DFT results

Cd₅Se₄Te(100) slab (space group I4̄), film thickness 9.7 Å by HSE06 → mean nearest-neighbour (NN) spacing 2.551 Å, slab thickness d between the centres of the outermost atoms 9.327 Å, shortest interatomic contact 2.441 Å
cerium dicarbide, thin film exposing the (110) face, thickness ≈ 10 Å, La substituted for the outermost Ce by PBEsol → mean nearest-neighbour (NN) spacing 1.693 Å, thickness t measured between outermost atomic centres 8.210 Å, distance from a substituent to the closest unsubstituted atom of the slab 2.496 Å
Ru2Co5, (0001) film, about 14 Å thick ({111} on the underlying cubic axes), with Cu for the outermost Ru by PBEsol → mean nearest-neighbour (NN) spacing 2.444 Å, thickness t measured between outermost atomic centres 11.79 Å, distance from a substituent to the closest unsubstituted atom of the slab 2.500 Å
lithium yttrium arsenide (Li₃YAs₂) (space group P3̄m1), (101̄0) facet, film thickness 10.9 Å by HSE06 → mean nearest-neighbour (NN) spacing 2.575 Å, slab thickness d between the centres of the outermost atoms 10.10 Å, shortest interatomic contact 2.451 Å
Mg₂Zn₃Al₂ intermetallic, thin film exposing the (010) face, roughly 10 angstroms thick, using the ordered phase's crystallographic axes, outermost magnesium atoms replaced by silver by PBEsol → mean nearest-neighbour (NN) spacing 2.745 Å, thickness t measured between outermost atomic centres 8.308 Å, distance from a substituent to the closest unsubstituted atom of the slab 2.690 Å
La₂Pd₆Sn intermetallic (space group P3̄m1), (101̄1) facet, film thickness 11.6 Å by r2SCAN → mean nearest-neighbour (NN) spacing 2.709 Å, slab thickness d between the centres of the outermost atoms 10.70 Å, shortest interatomic contact 2.600 Å
titanium molybdenum nitride (TiMoN) (space group I4₁md), (110) facet, film thickness 5.9 Å by r2SCAN → mean nearest-neighbour (NN) spacing 1.976 Å, slab thickness d between the centres of the outermost atoms 4.521 Å, shortest interatomic contact 1.867 Å
hafnium zirconium sulfide (HfZr₂S₆) (space group P3̄m1), (112̄0) facet, film thickness 4.7 Å by r2SCAN → mean nearest-neighbour (NN) spacing 2.482 Å, slab thickness d between the centres of the outermost atoms 2.742 Å, shortest interatomic contact 2.469 Å
gallium aluminum carbide (GaAl₂C) (space group P6₃/mmc), (101̄0) facet, film thickness 13.2 Å by r2SCAN → mean nearest-neighbour (NN) spacing 2.170 Å, slab thickness d between the centres of the outermost atoms 11.67 Å, shortest interatomic contact 1.977 Å
manganese gallium silicide (Mn₂Ga₂Si) (space group P3̄m1), (101̄0) facet, film thickness 10.4 Å by r2SCAN → mean nearest-neighbour (NN) spacing 2.466 Å, slab thickness d between the centres of the outermost atoms 9.454 Å, shortest interatomic contact 2.407 Å
calcium rhodium gallium germanide (CaRh₂GaGe) (space group P4/nmm), (100) facet, film thickness 4.1 Å by r2SCAN → mean nearest-neighbour (NN) spacing 2.506 Å, slab thickness d between the centres of the outermost atoms 2.624 Å, shortest interatomic contact 2.394 Å
ZrNiAuAl intermetallic, thin film exposing the (101̄0) face, thickness ≈ 11 Å, Zn substituted for the outermost Au by PBEsol → mean nearest-neighbour (NN) spacing 2.518 Å, thickness t measured between outermost atomic centres 9.757 Å, distance from a substituent to the closest unsubstituted atom of the slab 2.465 Å
silver selenide (Ag₅Se) (space group P6̄2m), (101̄0) facet, film thickness 8.7 Å by PBEsol → mean nearest-neighbour (NN) spacing 2.668 Å, slab thickness d between the centres of the outermost atoms 7.045 Å, shortest interatomic contact 2.504 Å
MgNbZn₂ intermetallic (space group P4/mmm), (110) facet, film thickness 6.2 Å by r2SCAN → mean nearest-neighbour (NN) spacing 2.758 Å, slab thickness d between the centres of the outermost atoms 4.763 Å, shortest interatomic contact 2.705 Å
praseodymium oxytelluride(101) slab (space group I4/mmm), film thickness 3.8 Å by PBEsol → mean nearest-neighbour (NN) spacing 2.366 Å, slab thickness d between the centres of the outermost atoms 2.031 Å, shortest interatomic contact 2.183 Å
MgLaPd₄In₂ intermetallic (space group R3̄m), (112̄0) facet, film thickness 6.8 Å by r2SCAN → mean nearest-neighbour (NN) spacing 2.732 Å, slab thickness d between the centres of the outermost atoms 4.685 Å, shortest interatomic contact 2.647 Å
beryllium mercury telluride (BeHg₄Te₅) (space group Cm), (010) facet, film thickness 8.9 Å by HSE06 → mean nearest-neighbour (NN) spacing 2.633 Å, slab thickness d between the centres of the outermost atoms 7.435 Å, shortest interatomic contact 2.385 Å
Ti₅Fe₄Rh intermetallic (space group P4/mmm), (110) facet, film thickness 8.3 Å by PBEsol → mean nearest-neighbour (NN) spacing 2.447 Å, slab thickness d between the centres of the outermost atoms 6.461 Å, shortest interatomic contact 2.308 Å
SrCaAuAg intermetallic, thin film exposing the (110) face, thickness ≈ 8 Å, Hg substituted for the outermost Ag by PBEsol → mean nearest-neighbour (NN) spacing 3.114 Å, thickness t measured between outermost atomic centres 5.597 Å, distance from a substituent to the closest unsubstituted atom of the slab 3.170 Å
calcium tungsten fluoride (CaWF₆) (space group Fm3̄m), (001) facet, film thickness 12.6 Å by r2SCAN → mean nearest-neighbour (NN) spacing 1.993 Å, slab thickness d between the centres of the outermost atoms 12.32 Å, shortest interatomic contact 1.855 Å
NbRuRhAl intermetallic, thin film exposing the (110) face, thickness ≈ 8 Å, Cu substituted for the outermost Al by PBEsol → mean nearest-neighbour (NN) spacing 2.554 Å, thickness t measured between outermost atomic centres 6.627 Å, distance from a substituent to the closest unsubstituted atom of the slab 2.626 Å
mercury arsenide (HgAs₂) (space group P3̄m1), (112̄0) facet, film thickness 5.5 Å by PBEsol → mean nearest-neighbour (NN) spacing 2.618 Å, slab thickness d between the centres of the outermost atoms 3.817 Å, shortest interatomic contact 2.428 Å
lithium zinc orthophosphate(100) slab (space group I4̄), film thickness 7.1 Å by HSE06 → mean nearest-neighbour (NN) spacing 1.632 Å, slab thickness d between the centres of the outermost atoms 6.541 Å, shortest interatomic contact 1.487 Å
Zr₄PdAu intermetallic (space group P4/mmm), (110) facet, film thickness 4.7 Å by r2SCAN → mean nearest-neighbour (NN) spacing 2.762 Å, slab thickness d between the centres of the outermost atoms 2.809 Å, shortest interatomic contact 2.645 Å